Simulation summary

| Formula | Space group | System | Functional | Result |
|---|---|---|---|---|
| La1 Na1 O6 Zr2 | Pmma, #51 | Pmma configuration, 67% heteroatomic pairs | r2SCAN | calculated band gap 4.15 eV |
| Se2 Sn1 | - | isolated sheet, biaxial in-plane strain ε = +2.4% | SevenNet-0+D3(BJ) (machine-learned potential) | energy relative to the unstrained cell 8.405 meV/atom; mean in-plane stress, positive in tension 1.261 N/m |